First-principles data

Re2C [No. 194] by TASK (remark: not checked against measurements) => Sharvin conductance per unit area through the (0001) plane 0.905 ×10¹⁵ S/m², Sharvin conductance per unit area through the (10-10) plane 0.502 ×10¹⁵ S/m², Sharvin conductance per unit area through the (11-20) plane 0.499 ×10¹⁵ S/m², Sharvin conductance per unit area through the (10-11) plane 0.563 ×10¹⁵ S/m², orientation-averaged ballistic conductance per unit area 0.682 ×10¹⁵ S/m²
amorphous phase of InGaZnO4 (270 K/ps quench), O atom (bonded to 1 In, 1 Ga and 1 Zn at 1.84 to 2.11 Å), no defects, quench #1 by r²SCAN with semicore states (remark: such values missed their lab check; a learned potential made the glass) => oxygen-17 quadrupolar coupling C_Q -4.29 MHz
gaseous MoO2, name: molybdenum dioxide by PBE0-D3(BJ)//ωB97X-D3(BJ) => IP_ad 8.69 eV
alpha-gallium nitride, N–Al defect pair (N_i–Al_Ga), charge +2, spin 1/2, about C1 symmetry, nucleus: Al with 4 N at 1.84 to 1.91 Å, part of the defect, 1.91 Å from the atom with the most spin by DD-PBE0 on HSE06 geometries => ²⁷Al quadrupolar coupling constant 19.3 MHz, spin density integrated over the atom's Voronoi cell 0.013 electrons
aqueous half-reaction [RuO2F2(H2O)] + H2O + 2 H⁺ + 2 e⁻ ⇌ [RuF2(OH)2(H2O)2] by LC-ωPBE-D3(BJ)/SMD//B3LYP-D4 with no outer waters (remark: the same calculation in ωB97M-V/SMD missed its lab check; the method's mean absolute error on like measurements is 0.44 V) => standard half-cell reduction potential versus SHE 1.48 V
bare anatase TiO2(101), ordered monolayer of the thiol C10H5F17S (R-SH → RS* + H*, R = 1H,1H,2H,2H-perfluorodecyl, H* on a surface anion), 2.58 molecules per nm², 1 per cell by rev-vdW-DF2 (remark: this kind of calculation missed its lab check; such tilts were far too large; protons moved, so the layer isn't quite the equation's product) => angle between the chain axis and the surface normal 50 deg
aqueous cleavage of the Al-O bond of Al(OH)2(H2O)-OSi(OH)3 (a cluster model of a silicate of Al) by oxalic acid, 3 added explicit waters, c(etchant) = 1 mol/L, via initial addition of the new group to the metal by PBE0-D3(BJ)/SMD//B3LYP-D4 (remark: this method missed its lab check; includes the metal's uptake of water; the metal may hold too few waters; forms with a further bridge, which can be much lower, were left out) => Gibbs energy ΔG at 25 °C of the third intermediate referenced to the separated reactants (uncleaved bond, new ligand other than water at the metal centre) -56.2 kJ/mol, G_rel of the 4th TS (Al–O bond-breaking step, 25 °C, separated reactants as reference) -35.5 kJ/mol, Gibbs free energy of the product complex relative to the separated reactants at 25 °C -52.1 kJ/mol
elementary step cyclo[C(CH2CH3)(SiCl)CHCHCHCH]_ads → cyclo[C(CH2CH3)(Si)CHCHCHCH]_ads + Cl_ads at the Si-terminated CoSi2(111) surface by optB88-vdW//rev-vdW-DF2 (remark: not checked against measurements) => surface reaction energy ΔE, each adsorbate in its own cell 0.14 eV
half-Heusler HfRuSb by r²SCAN + Boltzmann transport with electron-phonon scattering (remark: this method missed its lab check) => phonon-limited electrical resistivity at 295 K 55.6 uOhm cm, phonon-limited electron mean free path at 295 K, calculated as ρλ divided by the phonon-limited resistivity 1.89 nm
molybdenum [No. 229], substitutional Be dopant by r2SCAN meta-GGA => relaxation volume in a 216-site supercell -5.2 Å³, minimum interatomic distance between the defect atom and Mo 2.73 Å, Bader charge of the Be defect atom 0.71 e
initially clean Ir(111) after adsorption of 23.6 F atoms per nm², removal of one surface atom as IrF6(g), 0.76 nm^2 surface supercell by r²SCAN+rVV10 (remark: not checked against measurements; a rebuilt layer, which a real surface needn't reach; an upper bound) => lowest removal energy found among the sites, with any ligands supplied by the surface 2.37 eV
reaction Al(N(CH3)3)* → Al* + N(CH3)3* on Al-terminated θ-CuAl2(001) by rev-vdW-DF2 (remark: this method puts whole depositions too far uphill) => surface reaction energy ΔE, each adsorbate in its own cell -0.18 eV
one Co atom on suspended single-layer 1T-PtSe2 with a closest-spaced pair of V_Se, one per face by RPBE on r²SCAN+rVV10 geometries (remark: not checked against measurements; leaving the opening costs more) => trans-sheet penetration energy barrier measured from the as-landed position 0.65 eV
diamond (carbon), substitutional O dopant, 1 × 10²⁰ cm⁻³ defects in the -1 charge state, 1 unpaired electron each, at 300 K in the relaxation time approximation, excluding scattering by free carriers by r²SCAN + T-matrix and Boltzmann transport (remark: this method missed its lab check on dopants that give free carriers; leaves out scattering by the defect's spin or reorientation; rough, as its spin state depends on the k-points) => frequency below which phonons contribute 50% of κ_L 5.4 THz, cutoff phonon mean free path for 50% accumulation of κ_lat 1700 nm
Al2Y [No. 227], Y lattice sites left vacant at random, concentration 18% on the yttrium sublattice, 5.9 per 100 sites overall by GGA-PBEsol => root-mean-square displacement of atoms from their ideal lattice positions 0.09 Å, largest principal strain against the perfect crystal at equal volume (in any cell, uncertain by up to 2 points) 0.3 %
cleavage of the Hf–O bond by aqueous HF2⁻ in the Hf(OH)3-OHf(OH)3 cluster model of HfO2, no further explicit waters, etchant at 1 mol/L, a path on which the metal first binds the new group by r²SCAN-D4/SMD//B3LYP-D4 (remark: this method missed its lab check; the metal has fewer neighbors than in many solids, so may react far more easily than its film; the metal may hold too few waters; with so few waters the separated reactants lie too high, so the etchant seems too reactive; ωB97M-V's barriers on metals are below measured ones; forms with a further bridge, which can be much lower, were left out) => maximum Gibbs energy rise from the reactants or any minimum to a later transition state at 25 °C 58.0 kJ/mol, common logarithm of the transition-state theory (TST) rate per bond per second in 1 molar etchant at 25 °C 2.6
wurtzite ZnO [P63mc], F on O's site next to a vacancy of Zn, charge 0, spin 1/2, about C1 symmetry, nucleus: O with 3 Zn at 1.89 Å, 3.53 Å from the atom with the most spin by HSE06 hybrid DFT => ¹⁷O A-tensor eigenvalue of smallest magnitude 0.07 MHz, oxygen-17 hyperfine interaction tensor eigenvalue with the middle absolute value 0.09 MHz, largest-magnitude principal value of the ¹⁷O hyperfine tensor -9.55 MHz, core-polarisation term of the isotropic ¹⁷O HFCC 2.66 MHz
clean Ru(0001) surface, reaction Ru(EtCp)2 → C14H17Ru* + H* (by C-H scission; Ru(EtCp)2 = bis(ethylcyclopentadienyl)ruthenium) at a full inhibitor layer of 2,2,6,6-tetramethyl-3,5-heptanedione (enol) (bound by Hthd → C11H19O2* + ½ H2; 1.9 per nm²), 1.57 nm² surface unit cell, gas-phase pressure of 10 Pa by transition-state theory on optB88-vdW//r²SCAN+rVV10 (remark: not checked against measurements; an unconfirmed saddle; with estimated vibrations) => Arrhenius activation energy of the reaction from the adsorbed state at 250 °C 1.50 eV, lg(k/s⁻¹) for the reaction starting from the adsorbed state, 250 °C -1.7, log10(k_rev/s⁻¹) at 250 °C 12.9, log10 of the reaction probability per surface collision at 250 °C -13.4
Sm-doped monoclinic Hf0.5Zr0.5O2 (P21/c) with Sm on 6.25% of cation sites and charge-compensating vacancies on 1.56% of O sites, no applied stress, one SQS realization with cell contents Hf15Zr15Sm2O63 by r²SCAN+rVV10 => one third of the trace of the static dielectric tensor at fixed strain 18.4, minimum principal static dielectric constant (clamped, constant strain) 15.5, intermediate principal static κ at fixed strain 19.0, largest eigenvalue of the static dielectric tensor at fixed strain 20.6
Mo-doped m-HfO2 (space group P21/c), 6.25% Mo and 3.12% charge-compensating vacancies on the cation sites, no applied stress, one SQS realization with cell contents Hf29Mo2O64 by GGA-PBEsol => one third of the trace of the static dielectric tensor at fixed strain 19.4, minimum principal static dielectric constant (clamped, constant strain) 16.6, intermediate principal static κ at fixed strain 20.3, largest eigenvalue of the static dielectric tensor at fixed strain 21.2
IrF6(ads) → IrF5(ads) + F(ads) on Si-terminated IrSi(011) (axes b < a < c) by r²SCAN+rVV10//rev-vdW-DF2 (remark: this method puts whole depositions too far uphill) => surface reaction energy ΔE, each adsorbate in its own cell -2.90 eV
interstitial O2 molecule in 5:1:3 amorphous In-Ga-Zn oxide (ratio In:Ga:Zn), charge -1, as a superoxide ion, with O bonded to Zn at 2.15 Å, In at 2.43 Å, and O bonded to In at 2.50 Å by r2SCAN meta-GGA (remark: a learned potential made the glass) => distance between the two bonded oxygen atoms 1.322 Å, highest local vibrational mode frequency of the defect (harmonic, frozen host) 1184 cm^-1, mean q_Bader of that O -0.40 e
electron-impact ion-pair formation from gas-phase LaCl2Br giving LaClBr⁺ and Cl⁻ by r²SCAN-D4//ωB97X-D3(BJ) (remark: not checked against measurements) => E_th (thermochemical, 0 K) 7.64 eV
In-Ga-Zn oxide (amorphous, 3:1:2 metal atomic ratio), O atom (of a hydroxyl; neighbours Zn at 1.94 Å (which has 4 O), In at 2.13 Å (6 O), In at 2.31 Å (5 O); H at 1.046 Å; 1.05 Å from the defect) at interstitial H (charge +1; as a hydroxyl; nearest metals Zn at 2.3 Å, Zn at 2.4 Å, In at 2.6 Å, In at 2.6 Å and In at 2.8 Å), spectral broadening 1 eV, measured ZnO peak used as the energy calibration standard by LAK with a full core hole on r²SCAN geometries (remark: not checked against measurements; a learned potential made the glass) => σ_peak (O K-edge absorption, 1st of 2 peaks) 0.76 Mb, σ_abs at O K-edge peak 2 of 2 1.70 Mb